crystal & symmetry & system & functional & remark & highest Γ-point phonon frequency [1/cm] \\
\hline
Zn$_{3}$PbMg$_{2}$Te$_{6}$ & P3m1, No. 156 & - & PET-MAD-S 1.6 (machine-learned potential) & without LO-TO splitting & 281 \\
MoS2 & - & sheet, on the lattice of MoSe2 & DFT-LDA & without LO-TO splitting & 457 \\
Na2ZnGeO4 & P-3m1 & - & PET-OMat-S (machine-learned potential) & without LO-TO splitting & 548 \\
ZrN & P63/mmc & - & DFT (PBEsol) & without LO-TO splitting & 640 \\